crystal & case & functional & remark & result \\
\hline
1 ML H(fcc)/Ru(0001) & surface Ru atom (bonded to 3 H and 9 Ru, and to Si of the adsorbate; 0.2 Å above the adsorbate-free surface's top heavy atom; one of 2 alike) beside intact adsorbed SiH3, adsorbate coverage of 0.99 per nm² & r2SCAN ΔSCF on r2SCAN+rVV10 geometries & its lab check passed, but had no case like this; a bond of the surface opens & Ru 3d5/2 core-level binding energy (CLBE, Fermi-level reference, aligned to one measured peak) 280.03 eV; E_B(Ru 3d5/2) − E_B(substrate Ru 3d5/2) 0.03 eV; Ru 3d5/2 core-level shift excluding final-state screening, relative to the same line of the substrate -0.08 eV; final-state (screening) contribution to the Ru 3d5/2 binding energy shift from the substrate line 0.11 eV \\
α-cristobalite SiO2(101) surface with 4.9 single silanol groups per nm² & Ru atom (in a molecule with no bond to the surface; bonded to 8 C) of intact adsorbed RuCpEt(CO)2, adsorbate coverage of 0.61 per nm² & HSE06 ΔSCF on r2SCAN+rVV10 geometries & its lab check passed, but had no case like this; its calibration, in a metal, may not carry over; less sure for a transition metal in a compound & binding energy E_b of the ruthenium 3d5/2 level with respect to the vacuum level of the surface without adsorbates (calibrated to one measured line) 287.46 eV \\